monoclinic TiSi3Ge4 (space group Pm) by LDA → D(E) averaged from about 0.2 eV below to about 0.2 eV above E_F 0.364 states/eV per atom
monoclinic TiPt2S2Se4 (space group Cm) by BEEF-vdW → cell volume per atom 23.3 Å³/atom